DFT results

optB88-vdW predicts that TiHf2NbO8 [Pmmm] has a near-Fermi-level density of states (DOS, window half-width ≈ 0.4 eV) of 0.309 states/eV per atom.
revTPSS gives VTaC2 [P-6] a near-Fermi-level density of states (DOS, window half-width ≈ 0.4 eV) of 0.489 states/eV per atom.
PBE+D3(BJ) predicts that a two-dimensional (2D) nanosheet of ordered InSe0.5S0.5 [P3m1] (4L) (remark: doubtful) has an electron affinity (EA) of 4.6 eV.
DFT (r2SCAN) predicts that C substituting for N (site 1 of 2) in Ti2N2O [Cc] (8.33% C) has a total spin moment m_s of the cell of 1 μ_B and a maximum site-projected spin moment of 0.317 μ_B.
DFT (LDA) gives the (110) surface of NiCuAl2 [P4/mmm] (slab thickness = 4.1 Å) a work function of 4.8 eV.
r2SCAN+D3(BJ) gives a two-dimensional (2D) nanosheet of ordered W0.5Mo0.5SSe [Cm] (2L) (remark: doubtful) an electron effective mass m* of 0.46 m_e.
DFT (PBE) predicts that the (11-20) surface of TaGe2Sb [R3m] (7.3 Å film) has a work function of 4.6 eV.
DFT (PBE) predicts that ordered ZnGe0.5Si0.5N2 [Pc] has a V/N of 11 Å^3/atom.